DFT results

crystal, system, theory, remark, oxygen K-shell absorption cross-section σ at the spectrum's only peak [Mb]
amorphous InGaZnO4 (cooled at 270 K/ps), "mean spectrum of 8 random O atoms, defect-free, quenched sample 3, 1 eV broadening, energy scale calibrated to ZnO's measured peak", r²SCAN with a full core hole, not checked against measurements; a learned potential made the glass, 0.87